We ran HSE06-D3(BJ) on r2SCAN+rVV10 geometries on a heterobilayer of ZrSSe over ZrSe2, stacked AbC AcB, with atomic planes Se, Zr, S from the bottom up in the upper layer (site order bottom to top, uppercase = anion, coherently strained layers) (remark: not checked against measurements) and found that its electrostatic potential step (vacuum above minus below) is 134.8 mV.